First-principles data

Calculations on PbHg2Zn2Se5 (space group No. 119) with PBEsol yield a hole mass (harmonic mean over directions) of 0.781 m_e.

Calculations on Li3H3P2 (space group No. 6) with r2SCAN+D4 (remark: doubtful) yield a hole mass (harmonic mean over directions) of 0.666 m_e.

Calculations on Cs2CaCd2Te4 (space group No. 12) with PBEsol yield a hole mass (harmonic mean over directions) of 0.468 m_e, a shear modulus (Hill average) of 12.26 GPa, a Young's modulus (Hill average) of 30.65 GPa, a Poisson's ratio (Hill average) of 0.250 and a longitudinal speed of sound in a polycrystal of 2.651 km/s.

With HLE17, we obtain for PtN2O2 (space group No. 166) (remark: doubtful) a hole mass (harmonic mean over directions) of 6.019 m_e.

With HSE06, we obtain for Ag2CdSnSe2S2 (space group No. 6) (remark: doubtful: the gap is so narrow that the bands may be inverted) a hole mass (harmonic mean over directions) of 0.247 m_e.

Calculations on AgBO2 (space group I-42d) with rSCAN (remark: doubtful) yield a hole mass (harmonic mean over directions) of 2.310 m_e.

Calculations on ordered Hf0.5Zr0.5Ta0.5Nb2.5S6 (space group No. 1) with PBEsol (remark: doubtful: the gap is so narrow that the bands may be inverted) yield a hole mass (harmonic mean over directions) of 2.273 m_e.

Calculations on PNO2Cl6 (space group No. 12) with r2SCAN+D3(BJ) (remark: doubtful) yield a hole mass (harmonic mean over directions) of 2.318 m_e.

With r2SCAN, we obtain for ordered Cd0.8Hg0.2Se (space group No. 119) a hole mass (harmonic mean over directions) of 0.175 m_e.

Calculations on Li2MgSnSe4 (space group No. 82) with rMGGAC (remark: doubtful: the run may have ended in a false, metastable or unconverged electronic or spin state) yield a hole mass (harmonic mean over directions) of 0.727 m_e.

Calculations on Ca2CdI6 (space group No. 12) with HLE17 yield a hole mass (harmonic mean over directions) of 0.963 m_e.

With TASK, we obtain for Cs2AgRhCl6 (space group No. 225) a hole mass (harmonic mean over directions) of 3.562 m_e.